DFT results

Formula  Space group  System  Method  Remark  Result
MoB3  R-3m  P substituting for B, 1 in 24  r²SCAN+D3(BJ)  -  density of states within about 0.4 eV of the Fermi level 0.195 states/eV per atom
Mo3B2  P4/mbm  Y_Mo center (12-fold site), 4.17% Y-doped  SCAN+rVV10  -  density of states within about 0.4 eV of the Fermi level 0.473 states/eV per atom
Co  Fm-3m  W_Co center, substitution level 1/27  WC  -  density of states within about 0.4 eV of the Fermi level 1.263 states/eV per atom; spin polarisation near the Fermi level -54.35 %; largest spin moment on one atom 1.633 μB
2H-TaSe2  P63/mmc  Ge substituting for Ta, 1 in 8  r²SCAN+D3(BJ)  doubtful: the cells may differ in a second way, such as a distortion that only some of them made, so their differences needn't come from the stated change  density of states within about 0.4 eV of the Fermi level 0.561 states/eV per atom
LaVOSe2  C2/m  Sn_V center (12-fold site), substitution level 1/6  r2SCAN meta-GGA  doubtful  density of states within about 0.4 eV of the Fermi level 0.271 states/eV per atom
Y2Pt4InGa  P-3m1  Zn substituting for Pt (next to 3 Ga, 4 Pt and 4 Y), 6.25% Zn  MS0  -  density of states within about 0.4 eV of the Fermi level 0.479 states/eV per atom
NbW2S3Te3  Cm  v_W^× center (10-fold site), periodic cell with 27 atoms  r2SCAN meta-GGA  -  density of states within about 0.4 eV of the Fermi level 0.404 states/eV per atom
rock-salt ScSe  Fm-3m  N_Se center, substitution level 1/16  DFT-LDA  -  density of states within about 0.4 eV of the Fermi level 0.620 states/eV per atom
YIr4Ge6  I-42m  neutral H interstitial, 33-atom cell  DFT (PBEsol)  -  density of states within about 0.4 eV of the Fermi level 0.314 states/eV per atom
La2Cu4GeSb3  P-4m2  -  DFT (PBEsol)  -  density of states within about 0.4 eV of the Fermi level 0.232 states/eV per atom
Ca6AuAg  I4/mmm  Ar_i^× center, periodic cell with 32 atoms  HISS  -  density of states within about 0.4 eV of the Fermi level 0.665 states/eV per atom
Mg6RhAg  C2/m  -  HISS  -  density of states within about 0.4 eV of the Fermi level 0.270 states/eV per atom
φ-AgIn2  I4/mcm  Zr substituting for In, 1 in 16  DFT-LDA  -  density of states within about 0.4 eV of the Fermi level 0.446 states/eV per atom
Sc4PdGa3  P4/mmm  neutral Sc-on-Ga antisite (site 2 of 2), 32-atom cell  HSE06 hybrid DFT  -  density of states within about 0.4 eV of the Fermi level 0.510 states/eV per atom
AlB2  P6/mmm  Ti_Al center, substitution level 1/24  DFT-LDA  -  density of states within about 0.4 eV of the Fermi level 0.129 states/eV per atom
BaPd3Ga4  P4/mmm  v_Ba^× center, periodic cell with 32 atoms  SOGGA  -  density of states within about 0.4 eV of the Fermi level 0.478 states/eV per atom
Rh3S8  R-3  neutral S interstitial, 33-atom cell  HSE06 hybrid DFT  -  density of states within about 0.4 eV of the Fermi level 0.263 states/eV per atom
TiVRh2  P4/mmm  -  DFT-LDA  -  density of states within about 0.4 eV of the Fermi level 1.295 states/eV per atom
Mn2CoGe  F-43m  Mg_Ge center, substitution level 1/8  r2SCAN meta-GGA  -  density of states within about 0.4 eV of the Fermi level 0.402 states/eV per atom; spin polarisation near the Fermi level -8.16 %; net spin moment of the cell 69.99 μB; largest spin moment on one atom 3.830 μB
SnGe11  R3  Sb_Sn center, substitution level 1/4  DFT (PBEsol)  -  density of states within about 0.4 eV of the Fermi level 0.169 states/eV per atom
Ta8SeS3  I4mm  -  r²SCAN+D3(BJ)  -  density of states within about 0.4 eV of the Fermi level 0.490 states/eV per atom; energy of mixing from Ta2Se and Ta2S in the P4/nmm structure 4.563 meV/atom
CuAu-type NbIr  -  Pd_Ir center, substitution level 1/16  AM05  -  density of states within about 0.4 eV of the Fermi level 0.793 states/eV per atom
Zr5SnSb2  C2/c  Zn_Sn center, substitution level 1/4  DFT (PBEsol)  -  density of states within about 0.4 eV of the Fermi level 0.752 states/eV per atom
MgSc2ZrO  P2/m  -  HSE06 hybrid DFT  -  density of states within about 0.4 eV of the Fermi level 0.505 states/eV per atom
Y8ON3  C222  -  r2SCAN meta-GGA  -  density of states within about 0.4 eV of the Fermi level 0.765 states/eV per atom; energy of mixing from Y2O and Y2N in the I41/amd structure -12.73 meV/atom
Ta2W5MoN8  P1  C_N center (site 8 of 8), substitution level 1/16  HSEsol  doubtful: the cell isn't fully relaxed  density of states within about 0.4 eV of the Fermi level 0.265 states/eV per atom
MnRhBi3  C2/m  -  AM05  -  density of states within about 0.4 eV of the Fermi level 0.555 states/eV per atom; spin polarisation near the Fermi level -9.82 %; largest spin moment on one atom 4.064 μB
CuPd7Ag10  Cm  middle dopant pair  DFT (PBEsol)  -  density of states within about 0.4 eV of the Fermi level 0.409 states/eV per atom
φ-Mn3Al10  -  As_Al center (12-fold site), substitution level 1/20  DFT (PBEsol)  -  density of states within about 0.4 eV of the Fermi level 0.596 states/eV per atom; net spin moment of the cell 0.000 μB; largest spin moment on one atom 0.000 μB
Ti2Mo2S7Te  P3m1  Te_S^× center (site 6 of 7), periodic cell with 36 atoms  v2-sregTM  -  density of states within about 0.4 eV of the Fermi level 0.346 states/eV per atom; spin polarisation near the Fermi level 15.59 %; largest spin moment on one atom 0.489 μB
gamma′-TaCo3  -  -  TM  -  density of states within about 0.4 eV of the Fermi level 0.876 states/eV per atom
PtAuGa2  P-3m1  Si_Ga center, 8.33% Si-doped  MS-PBEl  -  density of states within about 0.4 eV of the Fermi level 0.373 states/eV per atom